Within DFT (PBEsol), IrGaSi (P2/m) (1 + 1 superlattice) is found to have a formation energy per atom of -0.5 eV per atom.